Computed values

At the optB88-vdW//rev-vdW-DF2 level, the reaction 4 Mo(s) + N2H4(g) → 2 Mo2N(s) + 2 H2(g) (remark: not checked against measurements) shows an electronic reaction energy of -2.59 eV, a reaction free energy with each gas at 1 bar (200 °C) of -3.53 eV, a reaction free energy with each gas at 1 bar (300 °C) of -3.63 eV and a reaction free energy with each gas at 1 bar (400 °C) of -3.73 eV.
At the optB88-vdW//rev-vdW-DF2 level, the reaction Ru(EtCp)2(g) + 28 O3(g) → Ru(s) + 14 CO2(g) + 9 H2(g) + 28 O2(g) (remark: this method missed its lab check, putting depositions too far uphill) shows an electronic reaction energy of -92.87 eV, a reaction free energy with each gas at 1 bar (200 °C) of -108.30 eV, a reaction free energy with each gas at 1 bar (300 °C) of -111.29 eV and a reaction free energy with each gas at 1 bar (400 °C) of -114.24 eV.
According to r2SCAN+rVV10//rev-vdW-DF2, the reaction Co(CH2CHCH2)(CO)3(g) + 6 SiH2Cl2(g) → CoSi2(s) + 4 SiHCl3(g) + CH3CHCH2(g) + 3 CO(g) + 7/2 H2(g) (remark: this method missed its lab check, putting depositions too far uphill) has an electronic reaction energy of 0.16 eV, a reaction free energy with each gas at 1 bar (200 °C) of -2.55 eV, a reaction free energy with each gas at 1 bar (300 °C) of -3.06 eV and a reaction free energy with each gas at 1 bar (400 °C) of -3.57 eV.
At the RPBE//rev-vdW-DF2 level, the reaction 1/2 [IrCl3]2(g) + 1/2 SiH3CH3(g) → Ir(s) + 1/2 SiCl3CH3(g) + 3/2 HCl(g) (remark: this method missed its lab check, putting depositions too far uphill) shows an electronic reaction energy of -2.97 eV, a reaction free energy with each gas at 1 bar (200 °C) of -3.56 eV, a reaction free energy with each gas at 1 bar (300 °C) of -3.67 eV and a reaction free energy with each gas at 1 bar (400 °C) of -3.79 eV.
At the r2SCAN+rVV10//rev-vdW-DF2 level, the reaction IrCp(CO)2(g) + 2 Al(C2H5)3(g) → IrAl(s) + AlCp(g) + 3 C2H4(g) + 3 C2H6(g) + 2 CO(g) (remark: this method missed its lab check, putting depositions too far uphill) shows an electronic reaction energy of 0.72 eV, a reaction free energy with each gas at 1 bar (200 °C) of -3.19 eV, a reaction free energy with each gas at 1 bar (300 °C) of -3.95 eV and a reaction free energy with each gas at 1 bar (400 °C) of -4.68 eV.
At the rev-vdW-DF2 level, the reaction Mo(N(CH3)2)4(g) + 8 N2O(g) → Mo(s) + 8 CO(g) + 12 H2(g) + 10 N2(g) (remark: this method missed its lab check, putting depositions too far uphill) shows an electronic reaction energy of -5.43 eV, a reaction free energy with each gas at 1 bar (200 °C) of -22.63 eV, a reaction free energy with each gas at 1 bar (300 °C) of -25.54 eV and a reaction free energy with each gas at 1 bar (400 °C) of -28.48 eV.
At the RPBE//rev-vdW-DF2 level, the reaction Ir(acac)(CO)2(g) + 4 Al(CH3)3(g) → IrAl3(s) + AlH2(acac)(g) + 4 C2H2(g) + 2 CO(g) + 5 H2(g) + 4 CH4(g) (acac: acetylacetonate) (remark: this method missed its lab check, putting depositions too far uphill) shows an electronic reaction energy of 7.37 eV, a reaction free energy with each gas at 1 bar (200 °C) of 0.27 eV, a reaction free energy with each gas at 1 bar (300 °C) of -0.93 eV and a reaction free energy with each gas at 1 bar (400 °C) of -2.14 eV.
At the rev-vdW-DF2 level, the reaction Rh(CH2CHCH2)(CO)2(g) + 1/4 N2H4(g) → Rh(s) + CH3CHCH2(g) + 2 CO(g) + 1/4 N2(g) (remark: this method missed its lab check, putting depositions too far uphill) shows an electronic reaction energy of 0.61 eV, a reaction free energy with each gas at 1 bar (200 °C) of -0.88 eV, a reaction free energy with each gas at 1 bar (300 °C) of -1.16 eV and a reaction free energy with each gas at 1 bar (400 °C) of -1.43 eV.
At the RPBE//rev-vdW-DF2 level, the reaction Ni(acac)2(g) + 3 H2(g) + 2 SiH4(g) → NiSi2(s) + 5 C2H4(g) + 4 H2O(g) (acac: acetylacetonate) (remark: this method missed its lab check, putting depositions too far uphill) shows an electronic reaction energy of -1.68 eV, a reaction free energy with each gas at 1 bar (200 °C) of -3.63 eV, a reaction free energy with each gas at 1 bar (300 °C) of -4.18 eV and a reaction free energy with each gas at 1 bar (400 °C) of -4.72 eV.
At the r2SCAN+rVV10//rev-vdW-DF2 level, the reaction Ti(N(CH3)2)3Cp(g) + 2 [Al(N(CH3)2)3]2(g) → Al3Ti(s) + AlCp(g) + 15 CH3NCH2(g) + 15/2 H2(g) (remark: this method missed its lab check, putting depositions too far uphill) shows an electronic reaction energy of 29.01 eV, a reaction free energy with each gas at 1 bar (200 °C) of 11.01 eV, a reaction free energy with each gas at 1 bar (300 °C) of 7.86 eV and a reaction free energy with each gas at 1 bar (400 °C) of 4.69 eV.
At the optB88-vdW//rev-vdW-DF2 level, the reaction 9/13 Al3Ta(s) + Al(CH3)3(g) → 10/13 Al4C3(s) + 9/13 TaC(s) + 9/2 H2(g) (remark: this method missed its lab check, putting depositions too far uphill) shows an electronic reaction energy of -0.29 eV, a reaction free energy with each gas at 1 bar (200 °C) of -2.51 eV, a reaction free energy with each gas at 1 bar (300 °C) of -2.80 eV and a reaction free energy with each gas at 1 bar (400 °C) of -3.10 eV.
According to r2SCAN+rVV10//rev-vdW-DF2, the reaction RhH(PF3)4(g) + 1/3 Si3H8(g) → RhSi(s) + 4 PF3(g) + 11/6 H2(g) (remark: this method missed its lab check, putting depositions too far uphill) has an electronic reaction energy of 0.84 eV, a reaction free energy with each gas at 1 bar (200 °C) of -2.45 eV, a reaction free energy with each gas at 1 bar (300 °C) of -3.06 eV and a reaction free energy with each gas at 1 bar (400 °C) of -3.67 eV.
At the RPBE//rev-vdW-DF2 level, the reaction 13/3 TiSi2(s) + Ti(N(CH3)2)3Cp(g) → 26/3 SiC(s) + 7/3 TiC(s) + 3 TiN(s) + 23/2 H2(g) (remark: this method missed its lab check, putting depositions too far uphill) shows an electronic reaction energy of -4.44 eV, a reaction free energy with each gas at 1 bar (200 °C) of -11.99 eV, a reaction free energy with each gas at 1 bar (300 °C) of -13.03 eV and a reaction free energy with each gas at 1 bar (400 °C) of -14.09 eV.
According to rev-vdW-DF2, the reaction 2 RuSi(s) + SiH3CH3(g) → Ru2Si3(s) + H2(g) + CH4(g) (remark: not checked against measurements) has an electronic reaction energy of -1.07 eV, a reaction free energy with each gas at 1 bar (200 °C) of -1.46 eV, a reaction free energy with each gas at 1 bar (300 °C) of -1.54 eV and a reaction free energy with each gas at 1 bar (400 °C) of -1.63 eV.
According to optB88-vdW//rev-vdW-DF2, the reaction 7/2 [AlH(CH3)2]2(g) + 1/3 [CuCl]3(g) → CuAl2(s) + 4 Al(CH3)3(g) + Al(CH3)2Cl(g) + 7/2 H2(g) (remark: this method missed its lab check, putting depositions too far uphill) has an electronic reaction energy of 0.76 eV, a reaction free energy with each gas at 1 bar (200 °C) of -2.63 eV, a reaction free energy with each gas at 1 bar (300 °C) of -3.27 eV and a reaction free energy with each gas at 1 bar (400 °C) of -3.92 eV.
According to optB88-vdW//rev-vdW-DF2, the reaction 2 PtF6(g) + 4 SiH3Cl(g) → Pt2Si(s) + 3 SiF4(g) + 4 H2(g) + 4 HCl(g) (remark: this method missed its lab check, putting depositions too far uphill) has an electronic reaction energy of -31.56 eV, a reaction free energy with each gas at 1 bar (200 °C) of -34.10 eV, a reaction free energy with each gas at 1 bar (300 °C) of -34.60 eV and a reaction free energy with each gas at 1 bar (400 °C) of -35.11 eV.
According to RPBE//rev-vdW-DF2, the reaction Ru(CO)4(g) + 3 [AlH(CH3)2]2(g) → RuAl6(s) + 4 CO(g) + 3 H2(g) + 12 CH3(g) (remark: this method missed its lab check, putting depositions too far uphill) has an electronic reaction energy of 21.45 eV, a reaction free energy with each gas at 1 bar (200 °C) of 10.49 eV, a reaction free energy with each gas at 1 bar (300 °C) of 8.50 eV and a reaction free energy with each gas at 1 bar (400 °C) of 6.54 eV.
At the optB88-vdW//rev-vdW-DF2 level, the overall reaction WBr5(g) + (9/2) SiH3CH3(g) = WSi2(s) + (5/2) SiBr2(g) + (27/4) H2(g) + (9/2) CH3(g) (remark: this method missed its lab check, putting depositions too far uphill) shows an electronic reaction energy of 9.46 eV, a reaction free energy with each gas at 1 bar (200 °C) of 3.55 eV, a reaction free energy with each gas at 1 bar (300 °C) of 2.50 eV and a reaction free energy with each gas at 1 bar (400 °C) of 1.43 eV.
At the r2SCAN+rVV10//rev-vdW-DF2 level, the reaction 3/2 [NiCl2]2(g) + SiCl4(g) + 5 H2(g) → Ni3Si(s) + 10 HCl(g) (remark: this method missed its lab check, putting depositions too far uphill) shows an electronic reaction energy of -0.19 eV, a reaction free energy with each gas at 1 bar (200 °C) of -1.52 eV, a reaction free energy with each gas at 1 bar (300 °C) of -1.81 eV and a reaction free energy with each gas at 1 bar (400 °C) of -2.09 eV.
According to rev-vdW-DF2, the reaction Al(C2H5)3(g) + Rh(CH2CHCH2)(CO)2(g) → RhAl(s) + CH3CHCH2(g) + 3 C2H4(g) + 2 CO(g) + H2(g) (remark: this method missed its lab check, putting depositions too far uphill) has an electronic reaction energy of 1.18 eV, a reaction free energy with each gas at 1 bar (200 °C) of -2.39 eV, a reaction free energy with each gas at 1 bar (300 °C) of -3.05 eV and a reaction free energy with each gas at 1 bar (400 °C) of -3.69 eV.
At the r2SCAN+rVV10//rev-vdW-DF2 level, the overall reaction NbCl5(g) + (13/2) SiH3Cl(g) = NbSi2(s) + (5/4) SiCl4(g) + (13/4) SiH2Cl2(g) + (13/2) H2(g) (remark: this method missed its lab check, putting depositions too far uphill) shows an electronic reaction energy of -2.73 eV, a reaction free energy with each gas at 1 bar (200 °C) of -4.33 eV, a reaction free energy with each gas at 1 bar (300 °C) of -4.62 eV and a reaction free energy with each gas at 1 bar (400 °C) of -4.92 eV.
At the rev-vdW-DF2 level, the reaction Ru(acac)3(g) + SiH3CH3(g) → RuSi(s) + 2 CH2CCCCH2(g) + 6 CO(g) + 19/2 H2(g) (acac: acetylacetonate) (remark: this method missed its lab check, putting depositions too far uphill) shows an electronic reaction energy of 16.11 eV, a reaction free energy with each gas at 1 bar (200 °C) of 3.18 eV, a reaction free energy with each gas at 1 bar (300 °C) of 0.98 eV and a reaction free energy with each gas at 1 bar (400 °C) of -1.24 eV.
At the RPBE//rev-vdW-DF2 level, the reaction 2 NiSi(s) + NiCl2(g) → 3/2 Ni2Si(s) + 1/2 SiCl4(g) (remark: this method missed its lab check, putting depositions too far uphill) shows an electronic reaction energy of -2.79 eV, a reaction free energy with each gas at 1 bar (200 °C) of -2.29 eV, a reaction free energy with each gas at 1 bar (300 °C) of -2.20 eV and a reaction free energy with each gas at 1 bar (400 °C) of -2.10 eV.
At the RPBE//rev-vdW-DF2 level, the reaction Ta(N(CH3)2)5(g) + 2 SiH3N(CH3)2(g) → TaSi2(s) + 2 CH3NCH2(g) + 5 HCN(g) + 13/2 H2(g) + 5 CH4(g) (remark: this method missed its lab check, putting depositions too far uphill) shows an electronic reaction energy of 5.60 eV, a reaction free energy with each gas at 1 bar (200 °C) of -6.48 eV, a reaction free energy with each gas at 1 bar (300 °C) of -8.63 eV and a reaction free energy with each gas at 1 bar (400 °C) of -10.78 eV.
According to optB88-vdW//rev-vdW-DF2, the reaction MoCl4(g) + 3/2 Si2H6(g) → MoSi2(s) + SiCl4(g) + 9/2 H2(g) (remark: this method missed its lab check, putting depositions too far uphill) has an electronic reaction energy of -4.03 eV, a reaction free energy with each gas at 1 bar (200 °C) of -5.25 eV, a reaction free energy with each gas at 1 bar (300 °C) of -5.48 eV and a reaction free energy with each gas at 1 bar (400 °C) of -5.70 eV.
At the optB88-vdW//rev-vdW-DF2 level, the reaction 2 WO2Cl2(g) → W(s) + WOCl4(g) + 3/2 O2(g) (remark: this method missed its lab check, putting depositions too far uphill) shows an electronic reaction energy of 7.74 eV, a reaction free energy with each gas at 1 bar (200 °C) of 7.52 eV, a reaction free energy with each gas at 1 bar (300 °C) of 7.48 eV and a reaction free energy with each gas at 1 bar (400 °C) of 7.43 eV.
At the RPBE//rev-vdW-DF2 level, the reaction Ru(EtCp)2(g) + AlH3(N(CH3)3)(g) → RuAl(s) + 2 cyclo[C(CHCH3)CHCHCHCH](g) + N(CH3)3(g) + 5/2 H2(g) (remark: this method missed its lab check, putting depositions too far uphill) shows an electronic reaction energy of 0.60 eV, a reaction free energy with each gas at 1 bar (200 °C) of -2.22 eV, a reaction free energy with each gas at 1 bar (300 °C) of -2.73 eV and a reaction free energy with each gas at 1 bar (400 °C) of -3.25 eV.
According to rev-vdW-DF2, the reaction ScCp2Cl(g) + 2 [Al(N(CH3)2)3]2(g) → Al3Sc(s) + AlCl(g) + 12 CH3NCH2(g) + 5 C2H2(g) + 6 H2(g) (remark: this method missed its lab check, putting depositions too far uphill) has an electronic reaction energy of 34.52 eV, a reaction free energy with each gas at 1 bar (200 °C) of 15.82 eV, a reaction free energy with each gas at 1 bar (300 °C) of 12.50 eV and a reaction free energy with each gas at 1 bar (400 °C) of 9.17 eV.
At the rev-vdW-DF2 level, the reaction Ru(CO)5(g) → Ru(s) + 5/2 C(s) + 5/2 CO2(g) (remark: this method missed its lab check, putting depositions too far uphill) shows an electronic reaction energy of -2.92 eV, a reaction free energy with each gas at 1 bar (200 °C) of -3.33 eV, a reaction free energy with each gas at 1 bar (300 °C) of -3.42 eV and a reaction free energy with each gas at 1 bar (400 °C) of -3.50 eV.
At the RPBE//rev-vdW-DF2 level, the reaction [RhCl(CO)2]2(g) → 2 Rh(s) + 2 C(s) + 2 CO2(g) + Cl2(g) (remark: this method missed its lab check, putting depositions too far uphill) shows an electronic reaction energy of 0.87 eV, a reaction free energy with each gas at 1 bar (200 °C) of -0.01 eV, a reaction free energy with each gas at 1 bar (300 °C) of -0.19 eV and a reaction free energy with each gas at 1 bar (400 °C) of -0.35 eV.
At the RPBE//rev-vdW-DF2 level, the reaction 3 Rh(CH2CHCH2)(CO)2(g) + 2 Si2H6(g) → Rh3Si4(s) + 3 CH3CHCH2(g) + 6 CO(g) + 9/2 H2(g) (remark: this method missed its lab check, putting depositions too far uphill) shows an electronic reaction energy of -2.80 eV, a reaction free energy with each gas at 1 bar (200 °C) of -7.95 eV, a reaction free energy with each gas at 1 bar (300 °C) of -8.97 eV and a reaction free energy with each gas at 1 bar (400 °C) of -9.98 eV.
At the rev-vdW-DF2 level, the reaction Co(acac)3(g) + AlH(CH3)2(g) → CoAl(s) + 11/5 CH2CCHCCH(g) + 6 CO(g) + 48/5 H2(g) (acac: acetylacetonate) (remark: this method missed its lab check, putting depositions too far uphill) shows an electronic reaction energy of 18.14 eV, a reaction free energy with each gas at 1 bar (200 °C) of 4.89 eV, a reaction free energy with each gas at 1 bar (300 °C) of 2.64 eV and a reaction free energy with each gas at 1 bar (400 °C) of 0.38 eV.